| Crystal | Case | Method | Remark | Result |
|---|---|---|---|---|
| clean Ru(0001) surface | dicarbonyl(methylcyclopentadienyl)(nitrosyl)molybdenum adsorbed, 1.01 nm² supercell | r2SCAN+rVV10 | - | change in the cell's dipole moment on adsorption (positive if its positive end points outward) 0.61 e Å; work-function shift on adsorption -1.12 eV; shift in the adsorption energy due to zero-point vibrations -0.03 eV; harmonic entropy change of adsorption, ΔS_ads(250 °C, 1 bar) -256 J/(mol K) |
| amorphous Al2O3 with 7.2 OH/nm² | (1,3-cyclohexadiene)(p-cymene)ruthenium adsorbed, 1.11 nm² supercell | r2SCAN+rVV10 | includes a surface proton's move; one patch of a glass that a learned potential made; the slab has a lower form | change in the cell's dipole moment on adsorption (positive if its positive end points outward) 0.19 e Å; shift in the adsorption energy due to zero-point vibrations 0.03 eV; harmonic entropy change of adsorption, ΔS_ads(250 °C, 1 bar) -203 J/(mol K) |
| amorphous WO3 with 4.1 OH per nm² (a model of tungsten's native oxide) | (cyclopentadienyl)tris(dimethylamido)hafnium adsorbed, 1.46 nm² cell | r2SCAN+rVV10 | one patch of a glass that a learned potential made | change in the cell's dipole moment on adsorption (positive if its positive end points outward) 0.85 e Å; shift in the adsorption energy due to zero-point vibrations 0.13 eV; harmonic entropy change of adsorption, ΔS_ads(250 °C, 1 bar) -262 J/(mol K) |
| clean Mo(110) surface | octylphosphonic acid adsorbed, 1.54 nm² supercell | r2SCAN+rVV10 | crowded by its periodic images | change in the cell's dipole moment on adsorption (positive if its positive end points outward) 0.86 e Å; work-function shift on adsorption -1.03 eV; shift in the adsorption energy due to zero-point vibrations -0.08 eV; harmonic entropy change of adsorption, ΔS_ads(250 °C, 1 bar) -242 J/(mol K) |
| amorphous SiO2 with 4.1 OH/nm² | bis(dimethylamino)dimethylsilane adsorbed, 1.45 nm² supercell | r2SCAN+rVV10 | one patch of a glass that a learned potential made; the slab has a lower form | change in the cell's dipole moment on adsorption (positive if its positive end points outward) 0.66 e Å; shift in the adsorption energy due to zero-point vibrations 0.08 eV; harmonic entropy change of adsorption, ΔS_ads(250 °C, 1 bar) -232 J/(mol K) |
| clean Cu(111) surface | Mo(CO)6 adsorbed, 0.88 nm² supercell | r2SCAN+rVV10 | - | change in the cell's dipole moment on adsorption (positive if its positive end points outward) 0.01 e Å; work-function shift on adsorption 0.01 eV; shift in the adsorption energy due to zero-point vibrations -0.06 eV; harmonic entropy change of adsorption, ΔS_ads(250 °C, 1 bar) -175 J/(mol K) |
| bare (001) face of TiSi2 in the C54 structure (Strukturbericht notation) | MoF6 adsorbed, 1.57 nm² supercell | r2SCAN+rVV10 | a lower, reacted state exists; includes a rearrangement of the surface; the adsorbed molecule has a nearly broken bond; the slab has a lower form | change in the cell's dipole moment on adsorption (positive if its positive end points outward) -0.99 e Å; work-function shift on adsorption 1.12 eV; shift in the adsorption energy due to zero-point vibrations 0.02 eV; harmonic entropy change of adsorption, ΔS_ads(250 °C, 1 bar) -190 J/(mol K) |
| Si(100)-(2×1) with two H per dimer, one on each dimer atom | bis(cyclopentadienyl)dimethylhafnium adsorbed, 1.18 nm² supercell | r2SCAN+rVV10 | - | change in the cell's dipole moment on adsorption (positive if its positive end points outward) 0.07 e Å; shift in the adsorption energy due to zero-point vibrations 0.01 eV; harmonic entropy change of adsorption, ΔS_ads(250 °C, 1 bar) -183 J/(mol K) |
| chlorinated monoclinic HfO2(-111), with 2.3 terminal Cl and 6.9 bridging Cl per nm² | bis(cyclopentadienyl)ruthenium adsorbed, 1.31 nm² cell | r2SCAN+rVV10 | includes the strain of a crowded layer | change in the cell's dipole moment on adsorption (positive if its positive end points outward) 0.09 e Å; shift in the adsorption energy due to zero-point vibrations 0.02 eV; harmonic entropy change of adsorption, ΔS_ads(250 °C, 1 bar) -155 J/(mol K) |
| clean Si0.5Ge0.5(100)-p(2×2) with buckled dimers | BCl3 adsorbed, 1.22 nm² supercell | r2SCAN+rVV10 | one random arrangement of the alloy | change in the cell's dipole moment on adsorption (positive if its positive end points outward) 0.02 e Å; shift in the adsorption energy due to zero-point vibrations 0.00 eV; harmonic entropy change of adsorption, ΔS_ads(250 °C, 1 bar) -139 J/(mol K) |
| pristine TiN(100) | 3-hexyne adsorbed, 1.16 nm² supercell | r2SCAN+rVV10 | - | change in the cell's dipole moment on adsorption (positive if its positive end points outward) -0.06 e Å; work-function shift on adsorption 0.08 eV; shift in the adsorption energy due to zero-point vibrations -0.01 eV; harmonic entropy change of adsorption, ΔS_ads(250 °C, 1 bar) -186 J/(mol K) |
| bare Pnma-NiSi(010) (b < a, c) | (dimethylamino)trimethylsilane adsorbed, 1.13 nm² supercell | r2SCAN+rVV10 | the slab has a lower form | change in the cell's dipole moment on adsorption (positive if its positive end points outward) 0.95 e Å; work-function shift on adsorption -1.52 eV; shift in the adsorption energy due to zero-point vibrations 0.05 eV; harmonic entropy change of adsorption, ΔS_ads(250 °C, 1 bar) -211 J/(mol K) |
| amorphous Si2N2O slab bearing NH2 (1.7 nm⁻²), OH (3.4 nm⁻²) and NH (3.4 nm⁻²) | Ge2H6 adsorbed, 1.18 nm² supercell | r2SCAN+rVV10 | one patch of a glass that a learned potential made; the slab has a lower form | change in the cell's dipole moment on adsorption (positive if its positive end points outward) -0.06 e Å; shift in the adsorption energy due to zero-point vibrations 0.03 eV; harmonic entropy change of adsorption, ΔS_ads(250 °C, 1 bar) -150 J/(mol K) |
| (0001)-oriented 4H-SiC whose topmost Si atoms each carry one OH | aniline adsorbed, 0.98 nm² supercell | r2SCAN+rVV10 | on the hexagonally stacked one of this polytype's two terraces | change in the cell's dipole moment on adsorption (positive if its positive end points outward) 0.26 e Å; shift in the adsorption energy due to zero-point vibrations 0.03 eV; harmonic entropy change of adsorption, ΔS_ads(250 °C, 1 bar) -169 J/(mol K) |
| bare W(110) | trichloro(cyclopentadienyl)hafnium adsorbed, 1.13 nm² cell | r2SCAN+rVV10 | the adsorbed molecule has a nearly broken bond | change in the cell's dipole moment on adsorption (positive if its positive end points outward) 0.58 e Å; work-function shift on adsorption -0.94 eV; shift in the adsorption energy due to zero-point vibrations 0.00 eV; harmonic entropy change of adsorption, ΔS_ads(250 °C, 1 bar) -199 J/(mol K) |
| β-Si3N4(0001) surface with OH and NH densities of 6.0 and 6.0 nm⁻², respectively | methoxo(methyl)bis(methylcyclopentadienyl)hafnium adsorbed, 1.50 nm² supercell | r2SCAN+rVV10 | the slab has a lower form | change in the cell's dipole moment on adsorption (positive if its positive end points outward) 0.56 e Å; shift in the adsorption energy due to zero-point vibrations 0.04 eV; harmonic entropy change of adsorption, ΔS_ads(250 °C, 1 bar) -226 J/(mol K) |